## KScS<sub>2</sub>O<sub>8</sub> in No. 5
PBE0 results
net spin moment: 0.00 μB per atom

## rock-salt tin selenide in No. 225
HSEsol results
net spin moment: 0.00 μB per atom